Calculated properties

amorphous Ga$_{2}$O$_{3}$ (a-Ga$_{2}$O$_{3}$), Ga atom (bonded to 5 O; 3.98 Å from the defect) at interstitial H (charge -1; as H on metal; nearest metals Ga at 1.5 Å, Ga at 2.6 Å, Ga at 2.6 Å, Ga at 2.7 Å and Ga at 3.4 Å) by r2SCAN meta-GGA (remark: such values missed their lab check; a learned potential made the glass; usually not the lowest form at this charge) -> ⁷¹Ga quadrupolar coupling constant C_Q -19.2 MHz, η$_{Q}$ 0.49
amorphous In-Ga mixed oxide with a molar In-to-Ga ratio of 1:5, Ga atom (with a share of the trapped electrons; neighbours O at 1.84, 1.86 and 1.87 Å; nearest metal In at 2.58 Å; 1.82 Å from the defect) at an O vacancy holding one H (charge -1; as H on metal; the missing O was bonded to 1 In and 2 Ga; nearest metals Ga at 1.8 Å, In at 2.1 Å, Ga at 2.1 Å, Ga at 3.4 Å and Ga at 3.6 Å) by r2SCAN meta-GGA (remark: such values missed their lab check; a learned potential made the glass; metals trap two of the electrons, and in HSE06 such forms are almost never as stable as charge +1) -> ⁷¹Ga quadrupolar coupling constant C_Q 20.2 MHz, η$_{Q}$ 0.70